## alpha-aluminum oxide, complex formed by a substitutional C impurity at the O site and a substitutional C impurity at the Al site
DFT-HSE06 results
remark: the host may rearrange around C_Al–C_O(+7); C_Al–C_O(+7) may not be converged; C_O(+6) may not be converged; a level of C_Al–C_O may be missing
E_bind for Fermi energy at the valence band edge (positive if bound): -0.13 eV

## baddeleyite-type hafnia, complex formed by a substitutional Sn impurity at the Hf site and a substitutional Sn impurity at the Hf site
DFT-r2SCAN results
E_bind for (Sn(Hf)-Sn(Hf))^0 from Sn(Hf)^0 + Sn(Hf)^0 (positive if bound): 0.04 eV
E_bind for (Sn(Hf)-Sn(Hf))^2- from Sn(Hf)^2- + Sn(Hf)^0 (positive if bound): 0.19 eV

## 4H-SiC [P63mc], C on Si's site next to interstitial F
DFT-HSE06 results
remark: C_Si–F_i can rearrange into a lower defect
E_bind for Fermi energy at the conduction band edge (positive if bound): -0.20 eV

## low quartz (silica), complex formed by interstitial F and a substitutional Mg impurity at the Si site
DFT-HSE06 results
remark: Mg_Si–F_i(-3) may not be converged; Mg_Si–F_i can rearrange into a lower defect; F_i can rearrange into a lower defect
E_bind for (Mg(Si)-F(i))^3- from Mg(Si)^2- + F(i)^- (positive if bound): -1.21 eV

## monoclinic zirconium dioxide, complex formed by interstitial F and a substitutional C impurity at the O site
DFT-HSE06 results
remark: C_O–F_i(+3) can rearrange into a lower defect; C_O–F_i can rearrange into a lower defect; the host may rearrange around C_O(+4); F_i can rearrange into a lower defect
E_bind for (C(O)-F(i))^3+ from C(O)^4+ + F(i)^- (positive if bound): 2.42 eV

## wurtzite GaN [P63mc], Fe on Ga's site next to a vacancy of N
DFT-r2SCAN results
E_bind for (Fe(Ga)-V(N))^3+ from Fe(Ga)^0 + V(N)^3+ (positive if bound): 0.15 eV
E_bind for (Fe(Ga)-V(N))^2+ from Fe(Ga)^0 + V(N)^2+ (positive if bound): 0.45 eV
E_bind for (Fe(Ga)-V(N))^+ from Fe(Ga)^0 + V(N)^+ (positive if bound): 0.18 eV
E_bind for (Fe(Ga)-V(N))^0 from Fe(Ga)^- + V(N)^+ (positive if bound): 1.51 eV
E_bind for (Fe(Ga)-V(N))^- from Fe(Ga)^- + V(N)^0 (positive if bound): 2.24 eV

## h-boron nitride, complex formed by N on the B site and a substitutional Mg impurity at the B site
DFT-HSE06 results
remark: Mg_B–N_B(-2) has rearranged away from the named sites; some electrons of Mg_B–N_B(-2) may be the host's own; the host may rearrange around Mg_B–N_B(-2); the host may rearrange around N_B(-1)
E_bind for Fermi energy at the conduction band edge (positive if bound): 0.69 eV

## monoclinic IGZO [P2/m, No. 10], complex formed by the Ga vacancy and a substitutional Hf impurity at the In site, ordered alloy
DFT-HSE06 results
remark: Hf_In–v_Ga(+2) can rearrange into a lower defect; the host may rearrange around Hf_In–v_Ga(+2); Hf_In–v_Ga can rearrange into a lower defect; the host may rearrange around v_Ga(0); v_Ga can rearrange into a lower defect
E_bind for (Hf(In)-V(Ga))^2+ from Hf(In)^+ + V(Ga)^0 + h⁺ (positive if bound): 0.79 eV

## wurtzite zinc oxide, complex formed by the Zn vacancy and a substitutional Na impurity at the Zn site
DFT-r2SCAN results
remark: the host may rearrange around Na_Zn–v_Zn(0); a level of Na_Zn may be missing
E_bind for (Na(Zn)-V(Zn))^0 from Na(Zn)^- + V(Zn)^+ (positive if bound): 0.30 eV

## diamond cubic Si [Fd-3m], Se on Si's site next to interstitial N
DFT-HSE06 results
E_bind for Fermi energy at the valence band edge (positive if bound): 0.65 eV
E_bind for Fermi energy at mid-gap (positive if bound): 1.69 eV
E_bind for Fermi energy at the conduction band edge (positive if bound): 1.17 eV
E_bind for neutral pair from neutral constituents (positive if bound): 1.45 eV

## bixbyite yttria, complex formed by a substitutional N impurity at the O site and a substitutional Hf impurity at the Y site
PBE0 results
remark: Hf_Y–N_O(+5) may not be converged
E_bind for (Hf(Y)-N(O))^5+ from Hf(Y)^+ + N(O)^4+ (positive if bound): -0.94 eV

## HfSiO4 [I41/amd], La on Hf's site next to Si on Hf's site
PBE0 results
remark: the host may rearrange around Si_Hf(+2)
E_bind for (La(Hf)-Si(Hf))^2+ from La(Hf)^0 + Si(Hf)^2+ (positive if bound): 0.79 eV

## bixbyite indium(III) oxide [Ia-3, No. 206], complex formed by a substitutional W impurity at the In site and a substitutional C impurity at the O site
DFT-r2SCAN results
remark: C_O–W_In(+5) has rearranged away from the named sites; the host may rearrange around C_O–W_In(+5); C_O–W_In(+5) may not be converged; a level of C_O–W_In may be missing
E_bind for (C(O)-W(In))^5+ from C(O)^2+ + W(In)^3+ (positive if bound): -1.58 eV

## monoclinic ordered Hf0.5Zr0.5O2 [Pc, No. 7], complex formed by a substitutional Sr impurity at the Hf site and a substitutional La impurity at the Zr site, ordered alloy
DFT-HSE06 results
E_bind for (La(Zr)-Sr(Hf))^0 from La(Zr)^0 + Sr(Hf)^0 (positive if bound): 0.38 eV
E_bind for (La(Zr)-Sr(Hf))^- from La(Zr)^- + Sr(Hf)^0 (positive if bound): 0.33 eV
E_bind for (La(Zr)-Sr(Hf))^3- from La(Zr)^- + Sr(Hf)^2- (positive if bound): -0.17 eV

## CuAu-I ordered InGaAs2 [P-4m2], Zn on Ga's site next to Zn on Ga's site, an ordered alloy
DFT-r2SCAN results
E_bind for (Zn(Ga)-Zn(Ga))^2- from Zn(Ga)^- + Zn(Ga)^- (positive if bound): -0.28 eV